Q: What does HSE06@PBE give for In3GaTe2SeS (Cm)?
A: The calculated band gap is 0.93 eV.